According to PBEsol+U, an excess hole in strained corundum-type Al2O3 (ε = +2%, −1%) has a polaron binding energy of 0.607 eV, a hopping activation energy E_a of 0.511 eV and an optical ionisation energy of 2.62 eV.
At the HSE with exact exchange tuned to Koopmans' condition for each design level, an excess hole in strained corundum-type In2O3 (ε = 0%, −3%) shows a polaron binding energy of 0.400 eV, a hopping activation energy E_a of 0.153 eV, an optical ionisation energy of 1.57 eV and an energy retained after loss of the hole of 0.000 eV.